Crystal, Space group, System, Theory, Remark, Result
Fr2NaTlF6, Fm-3m, "neutral Fr vacancy (V_Fr), 40-atom cell", TASK, -, total magnetization of the cell 0.999 μ_B
MnCo4Ru, Amm2, -, GGA-PBEsol, doubtful, calculated band gap 0.00 eV
LiCd3Ti4Al4Ga4, Fmm2, -, GGA-PBEsol, -, formation enthalpy -0.29 eV per atom
Y3O4Cl, Cmcm, "neutral Cl vacancy (V_Cl), 32-atom cell, from the pure elements", vdW-DF-C09, doubtful: it includes the strain energy of another functional's geometry, defect formation enthalpy ΔHf 5.43 eV
V5RuGe2, P-4m2, -, r2SCAN meta-GGA, -, DOS within ~0.4 eV of EF 0.565 states/eV per atom
La2Cu3Ga6, P-62m, "(10-10) facet, 13.1 Å film", HISS, -, DOS within ~0.2 eV of EF 0.426 states/eV per atom
Pd5Au2Sb, I4/mmm, "(100) surface, 8.2 Å film", r2SCAN meta-GGA, -, avg. NN distance rNN 2.724 Å; film thickness (nucleus to nucleus) 6.172 Å; minimum atomic pair distance r_min 2.665 Å
CsTaP2O8, C2/m, -, DFT-LDA, -, calculated band gap 3.39 eV